First-principles data

Ti$_{2}$CrO$_{6}$ [Cmmm] / r²SCAN / volume: 10.1 Å³/atom